Simulation summary

1. Cu5Pd5Y2 (Pmmm, no. 47), Ni replacing Pd (next to 4 Cu, 5 Pd and 3 Y), 1 out of 10: r²SCAN substitutional energy 0.7 eV
2. SnPbSTe (010) surface (P21/m, no. 11), 8.6 Å slab: GGA-PBEsol (remark: doubtful: this method may have relaxed the cell to another structure than the given one) IP 4.5 eV
3. Ca2BN (C2/m, no. 12): GGA-PBEsol D(E) averaged from about 0.4 eV below to about 0.4 eV above EF 0.344 states/eV per atom
4. La5BaSb6 (C2/m, no. 12), K replacing La (site 3 of 3), 1 out of 15: HSE substitutional energy 4.2 eV
5. Pd4TiHfO12 (C2/m, no. 12): SevenNet-0 (machine-learned potential) V/N 11 A^3/atom
6. In2PdY6 (P-62m, no. 189): rev-vdW-DF2 D(E) averaged from about 0.4 eV below to about 0.4 eV above EF 1.406 states/eV per atom
7. ZnPb3STe3 (Amm2, no. 38): GGA-PBEsol effective mass of electrons 0.18 m_0
8. Cd3Mg3S5Te (Cm, no. 8): r²SCAN unit-cell edge length a 15.42 Å, lattice parameter b 4.189 Å, cell length c 9.845 Å
9. zinc-blende gallium nitride (F-43m, no. 216), Ag replacing Ga, 1 out of 16: HSE (remark: doubtful: it includes the strain energy of another functional's geometry) substitutional energy 6.7 eV
10. palmierite-type strontium orthovanadate: HSE formation energy -3.0 eV per atom
11. ZnNi2Mo (P4/mmm, no. 123): GGA-PBEsol V/N 12 A^3/atom
12. GaAg2Ba4 (R-3m, no. 166), Cd replacing Ag, 1 out of 8: HSE D(E) averaged from about 0.4 eV below to about 0.4 eV above EF 0.657 states/eV per atom
13. Pt2Sn2TiSe10 (C2/m, no. 12), 2D sheet, 2-layer: r2SCAN+D3(BJ) cleavage energy 0.4 J/m²
14. Tl2MgSiTe4 (I-42m, no. 121): HSE computed electronic band gap 1.1 eV
15. Cs2MgSnTe4 (I-42m), (100) surface, 9.0 Å film: GGA-PBEsol computed electronic band gap 1.5 eV
16. AgSr4 (001) surface (I4/m, no. 87), 6.0 Å slab: HSE computed electronic band gap 0.0 eV
17. TcCoSr2O6 (100) surface (I4/m, no. 87), 8.2 Å slab: HISS (remark: not the ground state; doubtful: this k-mesh is coarse for a metal) IP 6.1 eV
18. Al2TaSr3O9 (P-3m1, no. 164), Ca replacing Sr (site 2 of 2), 1 out of 9: r²SCAN D(E) averaged from about 0.4 eV below to about 0.4 eV above EF 0.342 states/eV per atom
19. Al2La6NO (Fm-3m, no. 225), Si replacing Al, 1 out of 8: HSE D(E) averaged from about 0.4 eV below to about 0.4 eV above EF 0.396 states/eV per atom
20. In9LaCa2 (P4/mmm, no. 123), Sr replacing Ca, 1 out of 4: WC D(E) averaged from about 0.4 eV below to about 0.4 eV above EF 0.514 states/eV per atom
21. bismuth diselenide (BiSe2) (C2/m, no. 12), 2D sheet, 3-layer: TASK E_vac − E_CBM 3.3 eV
22. Ag8Si3GeS12 (P1, no. 1): HSE computed electronic band gap 2.4 eV
23. InGaP2 (Cmmm): GGA-PBEsol V/N 24 A^3/atom
24. ScK3F6 (C2/m, no. 12): DD-RSH-CAM computed electronic band gap 13.3 eV